1. MgGaN in #129, (100)-oriented surface, 7.9 Å thick: PBEsol average nearest-neighbor distance 1.931 angstrom, z_max − z_min of the slab's atomic positions 6.744 angstrom, separation of the closest pair of atoms 1.797 angstrom
2. ordered Hf0.5Ti0.5O2 in #119, (100)-oriented surface, 7.7 Å thick: LDA average nearest-neighbor distance 1.887 angstrom, z_max − z_min of the slab's atomic positions 6.550 angstrom, separation of the closest pair of atoms 1.748 angstrom
3. ordered Zr0.5Ti0.5Si2 in #38, (010)-oriented surface, 7.2 Å thick: PBEsol average nearest-neighbor distance 2.493 angstrom, z_max − z_min of the slab's atomic positions 5.936 angstrom, separation of the closest pair of atoms 2.380 angstrom
4. Li2AgSn2 in I41/amd, (001) surface, 9.9 Å film: PBEsol average nearest-neighbor distance 2.725 angstrom, z_max − z_min of the slab's atomic positions 8.132 angstrom, separation of the closest pair of atoms 2.691 angstrom
5. In5PAs2Sb2 in R3m, (11-20) surface, 8.9 Å film: PBE average nearest-neighbor distance 2.690 angstrom, z_max − z_min of the slab's atomic positions 7.839 angstrom, separation of the closest pair of atoms 2.549 angstrom
6. BiSbSeTe2 in #12, ultrathin sheet, thickness 1 layer: r2SCAN+D3(BJ) average nearest-neighbor distance 2.962 angstrom, distance between the outermost atomic planes 7.163 angstrom, length of lattice vector a 4.234 angstrom, lattice parameter b 7.354 angstrom
7. GaP in #166, (0001)-oriented surface, 12.9 Å thick: PBE average nearest-neighbor distance 2.339 angstrom, z_max − z_min of the slab's atomic positions 10.46 angstrom, separation of the closest pair of atoms 2.282 angstrom
8. Cd2ZnTe3 in P3m1, (11-20) surface, 6.9 Å film: PBE average nearest-neighbor distance 2.733 angstrom, z_max − z_min of the slab's atomic positions 5.101 angstrom, separation of the closest pair of atoms 2.620 angstrom
9. ordered Mg0.5Zn0.5O in #160, (11-20)-oriented surface, 8.2 Å thick: PBE average nearest-neighbor distance 1.937 angstrom, z_max − z_min of the slab's atomic positions 6.535 angstrom, separation of the closest pair of atoms 1.863 angstrom
10. WMo2 in #69, (001)-oriented surface, 13.3 Å thick: PBEsol average nearest-neighbor distance 2.666 angstrom, z_max − z_min of the slab's atomic positions 10.92 angstrom, separation of the closest pair of atoms 2.643 angstrom
11. CoNiB2 in #31, (100)-oriented surface, 7.4 Å thick: PBEsol average nearest-neighbor distance 1.919 angstrom, z_max − z_min of the slab's atomic positions 5.887 angstrom, separation of the closest pair of atoms 1.773 angstrom
12. MgAgAs-type TiPtGe, (110)-oriented surface, 4.2 Å thick: LDA average nearest-neighbor distance 2.432 angstrom, z_max − z_min of the slab's atomic positions 2.234 angstrom, separation of the closest pair of atoms 2.375 angstrom
13. SrLa, (11-20) slab, t ≈ 12 Å, outermost Sr atoms replaced with Ca: PBEsol average nearest-neighbor distance 3.515 angstrom, distance between the outermost atomic planes 9.863 angstrom, nearest-neighbor distance between a substituted site and the rest of the film 3.828 angstrom
14. RbFe2As2 in #139, (101)-oriented surface, 7.2 Å thick: PBEsol average nearest-neighbor distance 2.527 angstrom, z_max − z_min of the slab's atomic positions 6.135 angstrom, separation of the closest pair of atoms 2.275 angstrom
15. cotunnite (PbCl2) in Pnma, (100) surface, 11.3 Å film: PBEsol average nearest-neighbor distance 2.781 angstrom, z_max − z_min of the slab's atomic positions 10.38 angstrom, separation of the closest pair of atoms 2.622 angstrom
16. MnP-type IrSi in #62, (001)-oriented surface, 6.3 Å thick: PBEsol average nearest-neighbor distance 2.371 angstrom, z_max − z_min of the slab's atomic positions 5.223 angstrom, separation of the closest pair of atoms 2.362 angstrom
17. rock-salt SrO, (110)-oriented surface, 3.6 Å thick: PBEsol average nearest-neighbor distance 2.290 angstrom, z_max − z_min of the slab's atomic positions 1.599 angstrom, separation of the closest pair of atoms 2.290 angstrom
18. Sb2STe2 in #160, ultrathin sheet, thickness 1 layer: PBE+D3(BJ) average nearest-neighbor distance 2.897 angstrom, distance between the outermost atomic planes 7.158 angstrom, length of lattice vector a 4.117 angstrom
19. ordered W0.5Mo0.5S2 in #8, ultrathin sheet, 2 layers thick: r2SCAN+D3(BJ) average nearest-neighbor distance 2.401 angstrom, distance between the outermost atomic planes 9.327 angstrom, mean interlayer spacing ⟨d⟩ 6.205 angstrom
20. CdCl2 in #58, (001)-oriented surface, 7.8 Å thick: r²SCAN average nearest-neighbor distance 2.523 angstrom, z_max − z_min of the slab's atomic positions 7.032 angstrom, separation of the closest pair of atoms 2.521 angstrom
21. β-Sn3N4, (0001)-oriented surface, 8.7 Å thick: PBE average nearest-neighbor distance 2.031 angstrom, z_max − z_min of the slab's atomic positions 7.701 angstrom, separation of the closest pair of atoms 1.973 angstrom
22. TiCuAl4 in #129, (100)-oriented surface, 4.0 Å thick: PBE average nearest-neighbor distance 2.528 angstrom, z_max − z_min of the slab's atomic positions 3.810 angstrom, separation of the closest pair of atoms 2.412 angstrom
23. PtCoO2 in #166, (11-20)-oriented surface, 5.6 Å thick: PBEsol average nearest-neighbor distance 1.875 angstrom, z_max − z_min of the slab's atomic positions 4.189 angstrom, separation of the closest pair of atoms 1.836 angstrom
24. ZrNbN2 in #187, (11-20)-oriented surface, 7.6 Å thick: PBEsol average nearest-neighbor distance 2.115 angstrom, z_max − z_min of the slab's atomic positions 6.118 angstrom, separation of the closest pair of atoms 2.014 angstrom
25. wurtzite BeSe, (11-20)-oriented surface, 11.0 Å thick: PBE average nearest-neighbor distance 2.198 angstrom, z_max − z_min of the slab's atomic positions 9.361 angstrom, separation of the closest pair of atoms 2.147 angstrom
26. HfSnO4 in P21/c, (001) surface, 5.4 Å film: PBE average nearest-neighbor distance 1.981 angstrom, z_max − z_min of the slab's atomic positions 4.331 angstrom, separation of the closest pair of atoms 1.950 angstrom
27. SrAlGe in #187, (11-20)-oriented surface, 10.7 Å thick: r²SCAN average nearest-neighbor distance 2.776 angstrom, z_max − z_min of the slab's atomic positions 9.130 angstrom, separation of the closest pair of atoms 2.445 angstrom
28. NbSSe in #160, ultrathin sheet, 4 layers thick: PBE+D3(BJ) average nearest-neighbor distance 2.507 angstrom, distance between the outermost atomic planes 21.43 angstrom, mean interlayer spacing ⟨d⟩ 6.059 angstrom
29. Pd3In, (100) slab, approximately 8 Å in thickness, {110}-oriented in the parent tetragonal frame, thallium in place of the outermost indium: PBEsol average nearest-neighbor distance 2.732 angstrom, distance between the outermost atomic planes 6.440 angstrom, nearest-neighbor distance between a substituted site and the rest of the film 2.778 angstrom
30. Y2BiO2 in I4/mmm, (101) surface, 7.4 Å film: PBEsol average nearest-neighbor distance 2.365 angstrom, z_max − z_min of the slab's atomic positions 5.844 angstrom, separation of the closest pair of atoms 2.088 angstrom
31. Mo2S3Te in Cm, sheet, 1 layer: r2SCAN+D3(BJ) average nearest-neighbor distance 2.451 angstrom, distance between the outermost atomic planes 3.485 angstrom, length of lattice vector a 3.260 angstrom, lattice parameter b 5.611 angstrom
32. TiGeO4 in #65, (100)-oriented surface, 6.4 Å thick: PBEsol average nearest-neighbor distance 1.827 angstrom, z_max − z_min of the slab's atomic positions 5.904 angstrom, separation of the closest pair of atoms 1.770 angstrom